Calculations on a (001) slab of MgIn4Ga4 [I4/mmm] (d_slab = 7.1 Å) with PBEsol (remark: doubtful) yield a surface energy of 0.44 J m⁻².
With PBEsol, we obtain for Pt3PdCo2Si6 [Pmm2] a bulk modulus of 201 GPa.
Calculations on NaLiBeGeSe4 [I-4] with HSE06 yield a me* of 0.67 m_0.
Calculations on V5WRu4 [P4/mmm] with r2SCAN yield a DOS within ~0.2 eV of EF of 1.146 states/eV per atom.
Calculations on the (010) surface of TiPt2 [Immm] (9.4 Å film) with LDA (remark: doubtful: it includes the strain energy of another functional's geometry) yield a surface energy of 3.16 J m⁻².
Calculations on an As-for-S substitution (site 6 of 7) in TiMo3S7Se [Pm] (sublattice concentration 1/28) with HSE06+D3(BJ) yield a DOS within ~0.4 eV of EF of 0.171 states/eV per atom.
With PBEsol, we obtain for the (110) surface of CaPdBi [F-43m] (7.1 Å film) a surface energy of 0.80 J m⁻².
Calculations on a (001) slab of Ag8Cu [P-1] (d_slab = 18.3 Å) with PBEsol yield a surface energy of 1.21 J m⁻².
Calculations on a (100) slab of HgTlCl [P4/nmm] (d_slab = 6.5 Å) with HSE06 yield a calculated E_gap of 2.46 eV.
With PBEsol, we obtain for a neutral Se vacancy (site 6 of 6) in a sheet of Pt2SSe3 (36-atom cell) a calculated maximum gap around the Fermi energy of 0.665 eV and a calculated energy gap between occupied and unoccupied states of 0.665 eV.
With r2SCAN, we obtain for a Cl-for-O substitution in inverse spinel ferrosoferric oxide (sublattice concentration 1/16) an a-axis lattice constant of 8.547 Å, a mean dopant–neighbour distance over the 4 closest atoms of 2.455 Å and a relative change in volume per atom of 3.452 %.
With HSE06, we obtain for a (010) slab of InAlS2 [Ima2] (d_slab = 9.0 Å) a calculated smallest direct gap of 3.322 eV.
With SevenNet-0 (machine-learned potential), we obtain for the (110) surface of Ta3Ni2 [I4/mmm] (4.5 Å film) a surface energy of 2.02 J m⁻².
With PBEsol, we obtain for neutral Al on the Pt site in Pt2CuAl [P4/mmm] (supercell size: 32 atoms) a DOS within ~0.4 eV of EF of 0.254 states/eV per atom.
Calculations on the (111) surface of Cs2ThI6 [Fm-3m] (13.7 Å film) with HSE03 yield a calculated E_gap of 3.93 eV.
Calculations on a (100) slab of Ag2GeSSe2 [Cmc2_1] (d_slab = 12.1 Å) with PBEsol yield an ionisation energy of 5.35 eV.
Calculations on a Sb-for-Te substitution in WMoS3Te [R3m] (sublattice concentration 1/4) with r²SCAN+D3(BJ) yield an a-axis lattice constant of 3.247 Å, a lattice parameter c of 38.22 Å, a mean dopant–neighbour distance over the 3 closest atoms of 2.775 Å and a relative change in volume per atom of -0.744 %.
With PET-OMAD-S (machine-learned potential), we obtain for a (100) slab of Pt5Al [C2/m] (d_slab = 22.9 Å) a surface energy of 1.73 J m⁻².
Calculations on a neutral Te vacancy (site 3 of 3) in Hg3Zn2Se2Te3 [Cm] (supercell size: 30 atoms, reference: pure elements) with LDA (remark: doubtful: it includes the strain energy of another functional's geometry) yield an E_f of 2.05 eV.
With HSEsol, we obtain for a Hf-for-Nb substitution in cation-ordered rocksalt trilithium niobate (sublattice concentration 1/4) a calculated maximum gap around the Fermi energy of 4.974 eV, a calculated energy gap between occupied and unoccupied states of 0.000 eV, a net magnetic moment of the simulation cell (spin only) of 1 μ_B and a maximum atom-resolved spin moment of 0.232 μ_B.
With HISS, we obtain for the (110) surface of V2MoAu [P4/mmm] (11.0 Å film) a DOS within ~0.2 eV of EF of 0.795 states/eV per atom.
Calculations on BaCa [P4/nmm] with r2SCAN yield a DOS within ~0.2 eV of EF of 1.040 states/eV per atom and an average Fermi velocity of 2.323 10⁵ m/s.
With r2SCAN, we obtain for a (100) slab of alpha-vanadia (d_slab = 8.8 Å) an electron affinity (EA) of 5.70 eV. Measurements on V2O5 (Pmmn) find an electron affinity of 6.46 eV.
With PBEsol, we obtain for a (10-11) slab of La4InGa2 [R-3m] (d_slab = 13.4 Å) a WF of 2.82 eV.
Calculations on Bi substituting for Sb in HgSb2 [P-3m1] (16.7% Bi) with r2SCAN yield an a-axis lattice constant of 4.303 Å, a mean dopant–neighbour distance over the 6 closest atoms of 3.144 Å and a relative change in volume per atom of 1.758 %.
Calculations on a neutral Ni vacancy (next to 12 Co) in MnCo5Ni2 [P4/mmm] (32-atom cell) with r2SCAN yield a DOS within ~0.4 eV of EF of 0.753 states/eV per atom, a spin polarization P close to the Fermi level of -61.68 %, a net magnetic moment of the simulation cell (spin only) of 56.64 μ_B and a maximum atom-resolved spin moment of 3.586 μ_B.
Calculations on Ti2TaW2Mo4 [C2/m] with HSE12s yield a calculated E_gap of 0.00 eV.
Calculations on an Ag-for-Cd substitution in a sheet of CdI2 (cadmium diiodide) (sublattice concentration 1/16) with HSE06 yield an ionisation energy of 6.56 eV.
With r2SCAN, we obtain for neutral Bi on the Sr site in Sr2Bi2O2Te3 [C2/m] (supercell size: 27 atoms, reference: pure elements) an E_f of 5.15 eV.
With vdW-DF-C09, we obtain for Na2CdBr2Cl2 [Cmmm] a Hill shear modulus of 11.64 GPa, a polycrystalline Young's modulus (Hill) of 29.27 GPa, a frequency of the highest optical mode at Γ in the computed cell of 230.4 cm^-1, a mixing energy relative to Na2CdBr4 and Na2CdCl4 in the Cmmm structure of -12.41 meV atom⁻¹, an isotropic Poisson ratio (VRH) of 0.257 and a longitudinal wave velocity of the polycrystalline aggregate of 3.166 km/s.
Calculations on the (100) surface of LaIrPtSi2 [P4/nmm] (4.2 Å film) with mBEEF yield a DOS within ~0.2 eV of EF of 0.802 states/eV per atom.
Calculations on a (110) slab of BaAgAsTe3 [P2_1/m] (d_slab = 7.8 Å) with PBEsol yield a calculated E_gap of 0.78 eV.